Simulation summary

r2SCAN meta-GGA predicts that a Ca6Pb2ON(111) slab (Fm-3m) has a surface energy of 0.99 J/m².
rev-vdW-DF2 predicts that Cs2Au3 (Immm) has a calculated density of 9.06 g/cm^3, a decomposition energy (negative if stable) of -2 meV/atom and a density of states at the Fermi energy of 0.22 per eV per atom.
r2SCAN meta-GGA predicts that NbNi2Zn (Fm-3m) has a rigidity modulus of 51 GPa and a Young's modulus of 141 GPa.
Eliashberg theory (on r2SCAN's linear response, with PBEsol's spin-orbit correction) gives La2AuSi3 (P-6m2) (spin-orbit: if heavy) an isotropic Eliashberg T_c of 4.6 K, a T_c (anisotropic Eliashberg, r2SCAN, any SOC correction included) of 6.2 K, an electron-phonon mass enhancement parameter λ of 0.67, a r2SCAN logarithmically averaged phonon energy ħω_log, with the spin-orbit coupling correction if any of 19.0 meV, a Sommerfeld coefficient γ (r2SCAN, SOC-corrected where applicable) of 13.26 mJ/(mol K²) and an intrinsic London penetration depth from r²SCAN, with any correction for spin-orbit coupling of 66 nm.
r2SCAN+rVV10 gives sodium lanthanum oxide (I4_1/amd) a K_0 of 87 GPa.
r2SCAN meta-GGA gives Hf3Pd (Cmcm) a heat of formation of -0.33 eV per atom.
phonons alone in r2SCAN, at 300 K predicts that Sc3P2S (Immm) has an electron MFP at 300 K from r²SCAN of 13.5 nm.
r2SCAN meta-GGA predicts that Tb2YN (P-3m1) (remark: 4f moments left out) has a total magnetic moment per atom of 0.00 Bohr magnetons per atom.
r2SCAN meta-GGA gives a Sr2Fe2O5(310) slab (Ima2) (remark: may be polar) a surface energy of 1.15 J/m².
HSE06 hybrid DFT predicts that Ba2YSb3Te8 (P21/m) has a calculated bandgap energy of 1.08 eV.
r2SCAN meta-GGA predicts that Sc3TiRh4SbTe3 (P-43m) has a heat of formation of -1.12 eV per atom.
r2SCAN meta-GGA predicts that rubidium tellurite (P-3) has a rigidity modulus of 11 GPa and a Young's modulus of 29 GPa.
r2SCAN meta-GGA predicts that Sc6Ag5 (Immm) has a calculated bandgap energy of 0.00 eV.
r2SCAN meta-GGA gives CuBe3GaO5 (P3m1) a calculated bandgap energy of 1.86 eV.
r2SCAN+rVV10 gives the (111) surface of KTlTe (Pnma) a surface energy of 0.30 J/m².
r2SCAN meta-GGA gives LaHfSi4C2N5 (Cmc2_1) a total magnetic moment per atom of 0.00 Bohr magnetons per atom.
r2SCAN meta-GGA predicts that platinum dioxide (Pnma) has a calculated density of 10.81 g/cm^3 and an atomisation energy per atom of 4.36 eV per atom. In experiments on PtO2 (phase not stated), the density is 10200 kg/m³ (298 K).
phonons alone in r2SCAN, at 300 K predicts that Sc4MgB6 (Cmmm) (spin-orbit: if heavy) has a phonon contribution to the electrical resistivity at 300 K at the r2SCAN level, with any spin-orbit coupling (SOC) correction included of 25.18 μΩ cm and an electronic mean free path ℓ at T = 300 K from r²SCAN, with any spin–orbit coupling correction included of 7.4 nm.
r2SCAN meta-GGA predicts that TiW5Ru3Sn (P4/nmm) has a heat of formation of -0.17 eV per atom.
r2SCAN meta-GGA predicts that a Re2OsAl2(105) slab (I4/mmm) has a work function Φ of 4.87 eV.
r2SCAN+U gives K2MgV2O7 (P-42_1m) a total magnetic moment per atom of 0.00 Bohr magnetons per atom.
r2SCAN+rVV10 gives a (21-31) slab of (Se6)(Te3Se3) (R3) a surface energy of 0.26 J/m².
r2SCAN+U predicts that Na2PbNiO4 (C2/c) has a heat of formation of -1.46 eV per atom.
r2SCAN meta-GGA predicts that Mn3Te (Pmmn) has a volume of 20.9 Å³/atom.
r2SCAN meta-GGA predicts that ScHf3 (P6_3/mmc) has a rigidity modulus of 61 GPa and a Young's modulus of 150 GPa.
r2SCAN+rVV10 predicts that Y15Bi4Mg5AsSe15 (P4/mmm) has a rigidity modulus of 36 GPa and a Young's modulus of 92 GPa.
DD-RSH-CAM with spin-orbit coupling predicts that Li3Mg2ZnAs3 (I-4m2) has a calculated DD-RSH-CAM E_g(min. direct) − E_g(fundamental) of 0.00 eV.
anisotropic Eliashberg theory in r2SCAN gives Sc2InSe4 (Cmcm) a T_c (anisotropic Eliashberg, r2SCAN, any SOC correction included) of 0.1 K.
r2SCAN meta-GGA predicts that Bi5Al2O12 (C2/m) has a K_0 of 131 GPa.
r2SCAN meta-GGA gives PbLa4Ti4O15 (P-3c1) a rigidity modulus of 80 GPa and a Young's modulus of 207 GPa.
HSE06 hybrid DFT predicts that Rb2Mn3S4 (Ibam) has a calculated min. direct gap of 3.56 eV.
r2SCAN meta-GGA predicts that CsGa3F9 (P6/mmm) has a total magnetic moment per atom of 0.00 Bohr magnetons per atom.